At the Boltzmann equation in r²SCAN level, chalcopyrite ZnSiAs₂ (temperature: 150) shows a κl,avg (150 K, phonon BTE, r2SCAN) of 51.27 W/m-K, a smallest eigenvalue of the κL tensor at 150 K (r2SCAN-BTE) of 49.67 W/m-K, a max-to-min anisotropy ratio of the phonon thermal conductivity at 150 K from r²SCAN BTE calculations of 1.05 and a mean ratio of phonon line width to phonon frequency at 150 K (DFT-BTE, r2SCAN) of 0.19 %.
According to Boltzmann equation in r²SCAN+rVV10, AgCuHgGeTe4 [I-4] (temperature: 150) (remark: without scattering by electrons) has a κl,avg (150 K, phonon BTE, r2SCAN) of 2.99 W/m-K, a smallest eigenvalue of the κL tensor at 150 K (r2SCAN-BTE) of 2.97 W/m-K and a max-to-min anisotropy ratio of the phonon thermal conductivity at 150 K from r²SCAN BTE calculations of 1.01.